First-principles data

With DFT (r2SCAN), we obtain for the Mössbauer hyperfine parameters of 197Au in Au1 Ga2 La1 Pd1 [P4/nmm] a nuclear quadrupole splitting of Au of 0.28 mm/s, a principal component of the electric field gradient at the gold site of 2.61 ×10²¹ V/m² and an Au-site field-gradient asymmetry parameter of 0.00.
With DFT (r2SCAN), we obtain for TaW [Cmmm] an optical dielectric constant (real part, 633 nm) of -1.1.